Computed values

Crystal	Space group	System	Functional	Result
orthorhombic Bi1 Li1 Sr1	Pnma	-	r2SCAN+rVV10	static relative permittivity 17.6
trigonal Ag1 Ca1 I1	P-3m1	-	r2SCAN+rVV10	cell volume per atom 32.4 A^3/atom
trigonal Ge2 K1 Lu1 Zn2	P-3m1	-	r2SCAN	net magnetic moment μ 0.00 μB/atom
cubic Ag1 Cl6 Cs2 Sc1	Fm-3m	gap: HSE06	the Bethe-Salpeter equation (on r2SCAN's bands, from HSE06's gap)	E_opt (lowest bright exciton, band gap from HSE06) 3.96 eV
cubic Ge1 Li1 Mg1 Pt1	F-43m	-	PBEsol	calculated density 8.39 g cm⁻³; density of states at the Fermi level 0.30 per eV per atom
CsTh2Te6	Immm	-	vdW-DF-cx	calculated density 6.78 g cm⁻³; decomposition energy (negative if stable) -45 meV per atom; density of states at the Fermi level 0.10 per eV per atom
rhombohedral K1 Mg2 P3 Zn2	R-3m	-	r2SCAN	static relative permittivity 83.9
orthorhombic Ba1 In2 Rh1	Cmcm	-	r2SCAN	hyperbolic bandwidth 0.00 eV; CIELAB chroma 6; CIE L* 75; a* (+ red, − green) 4; b* (yellowness/blueness) 4; lowest principal plasma energy 2.98 eV
tetragonal As2 Ca1 Pd2	I4/mmm	-	r2SCAN	bulk resistivity at room temperature 26.6 μΩ cm
trigonal ordered Sr0.5Ca0.5PtP	P-3m1	-	r2SCAN+rVV10	fraction of incident solar radiation absorbed by a flat surface 45 %; Q_LSP (−ε′/ε″) at 633 nm 1.23; optical reflectance for 633 nm light 62 %
orthorhombic B4 P3 Ti1 V4	Amm2	-	r2SCAN+rVV10	cell volume per atom 10.6 A^3/atom
orthorhombic Ca1 Mg1 Sn1	Pnma	-	r2SCAN, for the best-conducting or the mean polarisation	photon energy at which the interband ε2 reaches 1 for the best-conducting or the mean polarization 0.87 eV
δ-GaSe	P63mc	-	r2SCAN+rVV10	net magnetic moment μ 0.00 μB/atom
Na5InO4	Pmmn	-	G0W0 with spin-orbit coupling	computed band-gap energy 4.25 eV
monoclinic Al1 Co1 O8 V2	Cm	nonmagnetic calculation	r2SCAN	formation energy per atom -2.40 eV per atom
BiInSe3	R3m	-	HSE06 with spin-orbit coupling	Rashba parameter at the valence band maximum (HSE06) 1.29 eV Å; overall uniaxial spin fraction at the conduction band minimum in HSE06 50 %; Eg^dir − Eg (HSE06+SOC) 0.04 eV; overall proportion of VBM spin polarization along one axis from HSE06 50 %; valence-band-edge valley splitting calculated with HSE06 0.000 meV